| Compound | Space group | System | Method | Remark | Result |
|---|---|---|---|---|---|
| Pd$_{14}$MnMg | #123 | - | PBEsol+DMFT | - | highest long-lived on-site d-electron moment in the paramagnetic (PM) phase 4.076 μB; largest equal-time local magnetic moment of any d shell 4.150 μB |
| Nb$_3$B$_4$ | #12 | - | PBEsol+DMFT | - | highest long-lived on-site d-electron moment in the paramagnetic (PM) phase 0.038 μB; largest equal-time local magnetic moment of any d shell 1.683 μB |
| Al$_3$CrMg$_2$S$_8$ | #166 | Mg$_{Al}^{0}$, 28 atoms per supercell | PBEsol+DMFT | - | highest long-lived on-site d-electron moment in the paramagnetic (PM) phase 2.957 μB; largest equal-time local magnetic moment of any d shell 3.211 μB |
| Ga$_2$Co$_2$Sr | - | thin (100)-oriented layer, thickness ~10 Å, Al replacing the outermost Ga atoms | PBEsol+DMFT | - | highest long-lived on-site d-electron moment in the paramagnetic (PM) phase 0.939 μB; largest equal-time local magnetic moment of any d shell 1.538 μB; quasiparticle mass enhancement 2.164 |
| Ni$_2$MgO$_4$ | #12 | V$_{Ni}^{0}$ (site 2 of 3), 28 atoms per supercell | PBEsol+DMFT | - | highest long-lived on-site d-electron moment in the paramagnetic (PM) phase 1.740 μB; largest equal-time local magnetic moment of any d shell 1.817 μB |
| NiMnF$_6$ | #148 | Sn$_{Mn}$, 1 in every 4 substituted | PBEsol+DMFT | - | highest long-lived on-site d-electron moment in the paramagnetic (PM) phase 2.957 μB; largest equal-time local magnetic moment of any d shell 3.078 μB |
| Sn$_3$CoIr$_2$Sc$_3$ | #189 | Sn$_{Ir}^{0}$, 27 atoms per supercell | PBEsol+DMFT | - | highest long-lived on-site d-electron moment in the paramagnetic (PM) phase 0.275 μB; largest equal-time local magnetic moment of any d shell 1.362 μB |
| Ti3Cr2C2N3 | R-3m | neutral C vacancy, 40-atom cell | PBEsol+DMFT | - | highest long-lived on-site d-electron moment in the paramagnetic (PM) phase 2.025 μB; largest equal-time local magnetic moment of any d shell 2.596 μB |
| PbSn$_3$In$_2$Fe$_6$ | #44 | - | PBEsol+DMFT | not the ground state | highest long-lived on-site d-electron moment in the paramagnetic (PM) phase 1.784 μB; largest equal-time local magnetic moment of any d shell 2.307 μB; quasiparticle mass enhancement 4.675 |
| Ti6Sn2O | Fm-3m | neutral Sn vacancy, 36-atom cell | PBEsol+DMFT | - | highest long-lived on-site d-electron moment in the paramagnetic (PM) phase 0.271 μB; largest equal-time local magnetic moment of any d shell 1.686 μB |
| PtCo$_4$Mn$_3$ | #115 | - | PBEsol+DMFT | - | highest long-lived on-site d-electron moment in the paramagnetic (PM) phase 2.865 μB; largest equal-time local magnetic moment of any d shell 3.225 μB |
| Al$_2$Rh$_4$FeMn | #123 | V$_{Al}^{0}$ (site 1 of 2), 32 atoms per supercell | PBEsol+DMFT | - | highest long-lived on-site d-electron moment in the paramagnetic (PM) phase 3.852 μB; largest equal-time local magnetic moment of any d shell 3.977 μB |
| FeScSi | - | thin (100)-oriented layer, slab thickness of about 10 Å, indexed in the ordered cell, Fe atoms nearest the surface replaced with Mn | PBEsol+DMFT | - | highest long-lived on-site d-electron moment in the paramagnetic (PM) phase 2.941 μB; largest equal-time local magnetic moment of any d shell 3.201 μB |
| BiPtHf$_6$ | #200 | Fe$_{Pt}$, 1 in every 4 substituted | PBEsol+DMFT | - | highest long-lived on-site d-electron moment in the paramagnetic (PM) phase 1.415 μB; largest equal-time local magnetic moment of any d shell 2.256 μB |
| CrWCN | P3m1 | - | PBEsol+DMFT | - | highest long-lived on-site d-electron moment in the paramagnetic (PM) phase 0.312 μB; largest equal-time local magnetic moment of any d shell 1.938 μB; quasiparticle mass enhancement 1.278 |
| A15 AuTi$_3$ | - | Mo$_{Au}$, with 25% molybdenum | PBEsol+DMFT | - | highest long-lived on-site d-electron moment in the paramagnetic (PM) phase 0.221 μB; largest equal-time local magnetic moment of any d shell 1.781 μB |
| NiBa$_2$F$_6$ | - | thin (0001)-oriented layer, thickness: approx. 9 Å, indexing: ordered cell | PBEsol+DMFT | - | highest long-lived on-site d-electron moment in the paramagnetic (PM) phase 1.924 μB; largest equal-time local magnetic moment of any d shell 1.943 μB |
| HCoOCl | #186 | Fe$_{Co}$, with 12.5% iron | PBEsol+DMFT | - | highest long-lived on-site d-electron moment in the paramagnetic (PM) phase 3.866 μB; largest equal-time local magnetic moment of any d shell 3.883 μB |
| Zn$_2$Au$_2$Ni | #12 | (001) surface plane, d$_{slab}$ = 5.3 Å | PBEsol+DMFT | - | highest long-lived on-site d-electron moment in the paramagnetic (PM) phase 0.095 μB; largest equal-time local magnetic moment of any d shell 0.925 μB; quasiparticle mass enhancement 1.249 |
| Ni$_2$Nb | #139 | (001) surface plane, d$_{slab}$ = 3.9 Å | PBEsol+DMFT | - | highest long-lived on-site d-electron moment in the paramagnetic (PM) phase 0.235 μB; largest equal-time local magnetic moment of any d shell 1.794 μB; quasiparticle mass enhancement 1.518 |
| LiFeO3 | R-3 | neutral Li-on-Fe antisite, 40-atom cell | PBEsol+DMFT | - | highest long-lived on-site d-electron moment in the paramagnetic (PM) phase 2.725 μB; largest equal-time local magnetic moment of any d shell 3.023 μB |
| Co$_2$Ca$_3$O$_6$ | #167 | Ir$_{Co}$ (site 1 of 2), 1 in every 8 substituted | PBEsol+DMFT | - | highest long-lived on-site d-electron moment in the paramagnetic (PM) phase 2.795 μB; largest equal-time local magnetic moment of any d shell 2.832 μB |
| PtCo | #2 | - | PBEsol+DMFT | - | highest long-lived on-site d-electron moment in the paramagnetic (PM) phase 1.210 μB; largest equal-time local magnetic moment of any d shell 1.777 μB; quasiparticle mass enhancement 2.654 |
| VMoNb$_2$S$_8$ | #25 | v$_{S}^{0}$ (next to 2 Mo and 1 Nb), 24 atoms per supercell | PBEsol+DMFT | - | highest long-lived on-site d-electron moment in the paramagnetic (PM) phase 0.763 μB; largest equal-time local magnetic moment of any d shell 1.898 μB |